{"compound": "Au2Sr (11-20)", "space_group": "#191", "system": "12.0 Å thick film", "method": "r²SCAN+rVV10", "work function [eV]": 3.58}
{"compound": "GeSSe", "space_group": "#156", "system": "isolated sheet, 4-layer slab", "method": "LDA", "remark": "doubtful", "work function [eV]": 5.71}
{"compound": "HfCo2Si2 (100)", "space_group": "#139", "system": "7.4 Å thick film", "method": "PBE", "work function [eV]": 4.59}
{"compound": "TiS2", "space_group": "#164", "system": "isolated sheet, 1-layer", "method": "PBE+D3(BJ)", "work function [eV]": 5.72}
{"compound": "HfZrCN", "space_group": "R3m", "system": "(11-20) surface, 6.5 Å film", "method": "r2SCAN", "work function [eV]": 3.26}
{"compound": "Cu3Ni2 (001)", "space_group": "#12", "system": "15.9 Å thick film", "method": "PBEsol", "work function [eV]": 4.82}
{"compound": "WMoSb2", "space_group": "P-6m2", "system": "(11-20) surface, 3.6 Å film", "method": "PBE", "work function [eV]": 4.71}
{"compound": "C11b CuHf2 (001)", "system": "11.0 Å thick film", "method": "PBEsol", "work function [eV]": 4.07}
{"compound": "GeSb2Te4 (10-11)", "space_group": "#166", "system": "3.7 Å thick film", "method": "LDA", "work function [eV]": 5.01}
{"compound": "FeNiB2", "space_group": "Pmn21", "system": "(010) surface, 10.4 Å film", "method": "r2SCAN", "remark": "doubtful", "work function [eV]": 4.39}
{"compound": "W2TaTi (010)", "space_group": "#35", "system": "6.8 Å thick film", "method": "PBE", "work function [eV]": 4.77}
{"compound": "gamma-MoC", "space_group": "P-6m2", "system": "(11-20) surface, 8.7 Å film", "method": "PBE", "work function [eV]": 4.24, "experimental value": "MoC (phase not stated): work function 3.8 eV"}